Computed values

ωB97M-V//r²SCAN+rVV10 predicts that the reaction O-H* + GaCl3 → O-GaCl2* + HCl on amorphous HfO<sub>2</sub> with 6.7 OH/nm² (1.19 nm² cell) (remark: r2SCAN+rVV10 missed its lab check on barriers; a lower path may exist; includes a surface proton's move; one patch of a glass that a learned potential made; the products lie above the transition state; the saddle covers only an earlier part of the step) has an activation energy from the adsorbed state of 1.16 eV.